Formula	Symmetry	Case	Method	Result
anti-K2NiF4-type Ca4Bi2O	-	Bi-site C (CBi)	hybrid DFT (HSE06)	transition level above valence band (0/-1) 0.10 eV; transition level below conduction band (0/-1) 1.32 eV
Ba3Ca2Si2N6	C2/c	Si-site Al (AlSi)	r²SCAN with HSE06 band edges	transition level above valence band (0/-1) 0.63 eV; transition level below conduction band (0/-1) 2.00 eV
GaAl3P4	P-43m	Ga-site Mg (MgGa)	hybrid DFT (HSE06)	transition level above valence band (0/-1) 0.12 eV; transition level below conduction band (0/-1) 2.19 eV
CaCuN	P42/mmc	interstitial Cu	DD-RSH-CAM	transition level above valence band (+1/0) 1.88 eV; transition level below conduction band (+1/0) 0.01 eV
InAl3As4	P-43m	H at an interstitial site (H_i)	r²SCAN with HSE06 band edges	transition level above valence band (+1/-1) 0.97 eV; transition level below conduction band (+1/-1) 1.21 eV
Mg2CdSe3	Cc	vacancy on the Cd sublattice (VCd)	r²SCAN+rVV10 with HSE06 band edges	transition level above valence band (-1/-2) 1.81 eV; transition level below conduction band (-1/-2) 1.07 eV
Ba2ZnBi2	Ibam	Ba-site La (LaBa)	hybrid DFT (HSE06)	transition level above valence band (+1/0) 0.53 eV; transition level below conduction band (+1/0) 0.02 eV
stannite-type Ag2ZnSnS4	-	vacancy on the Ag sublattice (VAg)	r²SCAN with HSE06 band edges	transition level above valence band (+1/0) 0.00 eV; transition level below conduction band (+1/0) 1.34 eV; transition level above valence band (0/-1) 0.10 eV; transition level below conduction band (0/-1) 1.24 eV